PBE gives Cs5RbO2Br2 in I4/mmm (remark: doubtful: the cell and its end members may not have kept one structure) a mixing energy relative to Rb3OBr and Cs3OBr in the Pm-3m structure of 0.829 meV atom⁻¹.